Simulation summary

Sc4Pt9Al24 (space group No. 2) was studied in r2SCAN meta-GGA, where its electronic density of states at the Fermi level N(EF) equals 0.21 per eV per atom.